Relaxed structures from a DFT study of Ge on La's site next to Si on La's site in La2O3 (P-3m1)

They can include metastable forms, forms that only their symmetry keeps from distorting, and reference structures, such as a clean host or a free molecule. Many lattices were held, and may come from another functional. Learned potentials proposed many of the starting structures, and made any amorphous part.

A supercell with the defect (1 Ge, 46 La, 72 O and 1 Si atoms, charge +1, net moment 1 μB), relaxed in HSE06:
120
Lattice="0 13.6321 0 11.8057 -6.816 0 0 -6.816 -12.254" pbc="T T T"
O 7.846 -6.776 -12.248
O 1.865 -3.045 -12.154
O 3.935 -0.048 -12.238
O 4.192 -7.032 -12.088
La 5.923 -7.99 -10.688
La 9.875 -7.896 -10.704
La 3.948 -4.604 -10.69
La 7.844 -4.579 -10.734
La 0.054 -4.454 -10.736
La 1.968 -1.099 -10.696
La 5.872 -1.148 -10.712
La 9.764 -1.132 -10.725
La 7.887 2.239 -10.734
La 0.006 2.319 -10.747
La 3.977 2.266 -10.707
La 2.062 5.682 -10.709
O 11.783 -2.204 -10.177
O 7.98 -9.134 -10.134
O 1.963 -5.66 -10.066
O 9.849 -5.633 -10.111
O 3.944 -2.331 -10.077
O 7.863 -2.305 -10.119
O 5.916 1.137 -10.094
O 9.897 1.148 -10.149
O 1.978 1.244 -10.105
O 11.776 -9.06 -10.008
O 5.924 -5.683 -10.023
O 3.946 4.475 -9.996
O 0.001 2.287 -8.359
O 5.919 -7.962 -8.272
O 9.905 -7.856 -8.256
O 0.011 -4.526 -8.272
O 7.862 -4.546 -8.272
O 1.952 -1.064 -8.277
O 5.94 -1.137 -8.342
O 9.727 -1.065 -8.308
O 7.901 2.215 -8.343
O 2.011 5.707 -8.327
O 3.952 -4.672 -8.227
O 3.963 2.235 -8.205
La 11.78 -2.227 -7.673
La 9.86 1.182 -7.66
La 5.944 -5.736 -7.612
La 9.857 -5.607 -7.629
La 3.928 -2.31 -7.639
La 7.849 -2.291 -7.637
La 0.029 -2.249 -7.613
La 5.922 1.109 -7.591
La 1.968 1.196 -7.615
La 3.944 4.518 -7.577
La 7.929 4.528 -7.632
La 1.944 7.936 -7.632
O 9.834 -3.363 -6.18
O 4.018 -0.481 -6.163
O 6.29 3.575 -6.175
O 1.593 3.655 -6.227
O 7.91 -6.806 -6.061
O 1.992 -3.378 -6.132
O 9.854 3.443 -6.138
O 0.001 6.761 -6.114
O 5.877 -3.364 -6.034
O 7.627 0.11 -5.98
O 0.166 0.151 -6.012
O 3.938 6.509 -5.968
La 2.092 -0.994 -4.663
La 1.954 5.591 -4.655
La 9.861 -7.902 -4.572
La 7.862 -4.552 -4.591
La 3.924 -4.525 -4.556
La 5.82 -1.131 -4.638
La 9.844 -1.149 -4.563
La 0.189 2.3 -4.649
La 7.753 2.306 -4.613
La 11.802 2.301 -4.609
La 5.891 5.553 -4.603
O 2.58 1.483 -4.417
O 7.871 -2.273 -3.951
O 9.802 1.163 -3.983
O 5.324 1.453 -3.974
O 3.924 3.872 -3.993
O 1.957 7.937 -3.994
O 5.888 7.894 -3.96
O 9.907 -5.597 -3.926
O 0.075 -2.227 -3.941
O 7.928 4.566 -3.875
O 3.841 -2.278 -3.805
O 11.771 -2.337 -3.838
Si 3.867 2.227 -3.733
O 2.063 5.66 -2.272
O 7.843 -4.55 -2.156
O 5.92 -1.07 -2.235
O 1.867 -0.675 -2.186
O 0.356 1.956 -2.196
O 7.745 2.217 -2.208
O 11.804 2.269 -2.186
O 5.798 5.585 -2.187
O 9.856 5.711 -2.152
O 9.827 -1.114 -2.149
O 3.724 2.151 -2.074
O 3.932 9.065 -2.143
La 9.781 1.156 -1.558
La 11.799 4.515 -1.55
La 1.967 7.909 -1.565
La 9.814 -5.641 -1.548
La 7.849 -2.245 -1.546
La 7.867 4.525 -1.518
La 0.049 4.556 -1.458
La 5.873 7.887 -1.545
La 3.959 -2.244 -1.442
La 5.809 1.103 -1.401
La 3.851 4.465 -1.382
Ge 1.423 0.823 -1.295
O 10.04 -3.494 -0.15
O 0.137 0.096 -0.154
O 9.815 3.426 -0.115
O 1.975 10.421 -0.117
O 5.849 -3.348 -0.031
O 5.802 3.296 0
O 0.054 6.761 -0.044
O 7.883 6.793 -0.034
